Calculated properties

* hydrogenated a-SiC containing 42 atom % H (Si₄₀C₄₄H₆₀ supercell), reaction Si-C + HF → Si-F + H-C of one molecule with one Si-C bond, at one 1.9 Å bond picked for a low transition state, with the attacked Si bonded to 4 C, and the leaving C to 4 Si at angles of 84°, 104° and 136° to the bond, at the transition state: r²SCAN+rVV10 (remark: the glass is a bond-switching model) imaginary wavenumber with the rest of the glass held still 169 cm-1, distance from the attacked Si to the leaving C 2.12 Å, distance from the attacked Si to the molecule's F 2.20 Å, distance from the molecule's F to the transferred H 1.41 Å, distance from the leaving C to the transferred H 1.20 Å